Simulation summary

At the HSE06 level, a nearest-neighbor N_{O}–S_{O} pair in beta-Ga₂O₃ (charge 0, spin 1/2, on the O site with 3 Ga at a mean 1.91 Å and the O site with 3 Ga at a mean 1.87 Å, about C1 symmetry, nucleus: O with 3 Ga at 1.85 to 1.97 Å, 2.64 Å from the atom with the most spin) (remark: this charge is never the stable one) shows an integrated p spin density inside the atomic PAW sphere of 0.050 electrons.

According to binary-encounter-Bethe (BEB) theory on G0W0 levels//ωB97X-D3(BJ), gaseous CrO2F2 (name: difluorodioxochromium) (remark: not checked against measurements) has a total electron-impact ionization cross section at the peak of 8.21 Å² and an E(σ_max) for electron-impact ionization of 114 eV.

According to r²SCAN+rVV10, the reaction B2H6 → H* + B2H5* (dissociative adsorption) on adsorbate-free TiN(100) (in-plane supercell area 1.16 nm²) (remark: not checked against measurements) has a pre-reaction adsorption energy, negative when bound of -0.53 eV and a reaction energy relative to the separated reactants of 0.57 eV.

According to r²SCAN, an O atom (bonded to 1 In and 3 Zn; 1.91 Å from the defect) at interstitial H (charge +1; as a hydroxyl; nearest metals Zn at 2.4 Å, Zn at 2.4 Å, In at 2.5 Å, In at 2.6 Å and In at 2.7 Å) in non-crystalline In–Ga–Zn oxide with [In]:[Ga]:[Zn] = 2:1:3 (remark: not checked against measurements; a learned potential made the glass; without the cell's charged background, about 0.2 eV higher per unit of positive charge; with the core hole its sign may differ) has an initial-state O 1s binding energy relative to the average for oxygen in the defect-free film of 0.07 eV and an initial-state chemical shift of the O 1s XPS binding energy from the same atom's defect-free value of 0.10 eV.

According to detailed balance with unit sticking on r²SCAN+rVV10//rev-vdW-DF2, CpHf(N(CH₃)₂)3 on Hf/N-terminated HfN(100) (remark: the same calculation in rev-vdW-DF2 missed its lab check on binding energies; some starts fell apart, so it may be short-lived) has a common logarithm of the desorption rate coefficient k_des in s⁻¹ at 200 °C of -8.4, a common logarithm of the desorption rate coefficient k_des in s⁻¹ at 300 °C of -3.0 and a common logarithm of the desorption rate coefficient k_des in s⁻¹ at 400 °C of 0.8.

At the DD-PBE0 on HSE06 geometries level, a nearest-neighbor Y_{Zr}–Hᵢ pair in monoclinic ZrO₂ (charge -1, spin 1/2, about C1 symmetry, nucleus: Zr with 7 O at 2.03 to 2.29 Å, 3.32 Å from the atom with the most spin) (remark: this charge is never the stable one) shows a local spin population from Voronoi analysis of 0.047 electrons.

At the HSE06 level, C on O's site with added H near the interface of amorphous HfO2 on amorphous InGaZnO4 (3.7 Å into the amorphous InGaZnO4 from interface 2) (remark: one site in one model; includes a wider rearrangement of the stack; an unsure charge correction; the passivant doesn't stay bonded at the defect; its depth differs with its charge; not checked against measurements) shows an E_b (positive if bound) vs. interstitial H 5.8 Å into amorphous InGaZnO₄, E_F at the valence band maximum of amorphous InGaZnO₄ of -0.73 eV, a binding energy (positive if bound) relative to interstitial H 5.8 Å into the amorphous InGaZnO₄, Fermi level at mid-gap of amorphous InGaZnO₄ of -0.73 eV and an E_b (positive if bound) vs. interstitial H 5.8 Å into amorphous InGaZnO₄, E_F at the conduction band minimum of amorphous InGaZnO₄ of -0.51 eV.

At the RPBE level, an intact Al–O bond close to the Al₂SiO₅/GaN(0001) interface (1.1 Å into the amorphous Al2SiO5 from interface 2, the N face, (000-1), of GaN against Al2SiO5, total charge 0, reaction: Al-O + H2 → Al-H + H-O) (remark: one path at one site in one model; the bonds that change differ from those named; the products have a lower arrangement; not checked against measurements) shows a final-state energy, E_FS, with the bare neutral site and H₂ in the gas phase as the energy zero of 2.44 eV.

At the r²SCAN level, the Σ3 (110) twist grain boundary in bcc Mo (loaded normal to the GB at 0 K, lateral dimensions fixed, 39-site bicrystal, minimum width 2.7 Å, GB spacing 15 Å, 450 eV cutoff, strain relative to the clean bicrystal length, tension positive) shows a normal stress σ_n (ε = 18%) of 40.8 GPa and a normal stress σ_n (ε = 18.75%) of 41.3 GPa.

At the PBEsol on HSE06 geometries level, Au on Si's site next to Sn on Si's site in diamond cubic Si [Fd-3m] (charge +1, spin 1, about C3v symmetry, nucleus: Si with 4 Si at 2.35 to 2.36 Å, 7.72 Å from the atom with the most spin, mean of 6 alike) (remark: the ground state is unsure; the isotropic part lacks core polarization) shows a ²⁹Si isotropic hyperfine coupling constant of -2.70 MHz and a ²⁹Si anisotropic hyperfine parameter b (with A∥ = a + 2b) of -1.07 MHz.

According to RPBE on rescaled r²SCAN geometries, cleavage along a (111) plane doped with Nb at Ir sites in Ir [Fm3̄m] (Γ_Nb = 3.91 nm⁻² (1 per 4 primitive 2D cells), cell charge q = 0, cleaved between atomic planes spaced by 2.22 Å) (remark: the same calculation in r2SCAN missed its lab check) has a change in relaxed ideal work of fracture per Nb atom (energy at the new surface minus that in the bulk, negative if embrittling) of 0.30 eV and a relative change in relaxed W_sep vs. the pure crystal of 4.5 %.

At the HSE06 on r²SCAN geometries level, an O atom (bonded to 2 In, 1 Ga and 1 Zn; 2.91 Å from the defect) at an O vacancy holding one H (charge -1; as H on metal; the missing O was bonded to 1 In, 1 Ga and 1 Zn; nearest metals Zn at 1.7 Å, In at 1.9 Å, Ga at 2.3 Å, Ga at 2.6 Å and Ga at 3.1 Å) in InGaZnO₄ (amorphous) (remark: such values missed their lab check; a learned potential made the glass; it may ionize in a larger cell; metals trap two of the electrons, and in HSE06 such forms are almost never as stable as charge +1) shows a ¹⁷O quadrupolar coupling constant C_Q of -1.67 MHz.

At the DD-PBE0 + transition-state theory with r²SCAN prefactors level, an O vacancy holding two H in amorphous In-Ga-Zn oxide (In:Ga:Zn = 1:4:1) (mean over sites) (remark: a learned potential made the glass; not checked against measurements) shows a log10 hopping rate [s⁻¹], easiest (lowest-E_a) H hop among metals, charge 0, 100 °C of 1.0.

According to rev-vdW-DF2, the band of the antisymmetric deformation of CH3 bonded to N (the higher in wavenumber of 2 such; 2 modes per cell) at the reacting site after the step SiMe3(NMe2) → SiMe3* + NMe2* on bare rhodium (111) substrate (1.0 nm² per periodic cell) (remark: such values missed their lab check in r2SCAN+rVV10; the product may have lower forms) has an intensity-weighted average harmonic wavenumber of 1426 1/cm.

At the r²SCAN ΔSCF on HSE06 geometries level, an O atom (bonded to 3 Al at 1.75 to 1.96 Å; 2.3 Å from the defect's centre; 5.4 Å into the amorphous Al2O3 from the other interface) at an O vacancy (charge +2; 5.2 Å into the amorphous Al2O3 from the interface) in a stack of amorphous Al₂O₃ on an amorphous InGa₃Zn₂O₈ substrate (remark: atoms' shifts narrowly missed their lab check; one small model of the interface) shows a XPS binding-energy shift of O 1s from the same atom's defect-free value of 0.94 eV.

According to rev-vdW-DF2, a bilayer of GaSe-type GaInS2 (S-Ga-In-S from the bottom) on GaSe-type GaInS2 (S-In-Ga-S from the bottom) in AbbA BccB stacking (stacking listed bottom to top, anions in uppercase) (remark: not checked against measurements) has a d_int (distance between the layers' facing atomic planes) of 3.051 Å, a potential step (top vacuum minus bottom vacuum) of -6.5 mV, an interlayer shear mode of rigid layers of 16.1 1/cm, an interlayer breathing frequency ω_LB in the rigid-layer model of 28.0 1/cm and a V_top − V_bottom (mean electrostatic potential at each layer's atoms) of -6.5 mV.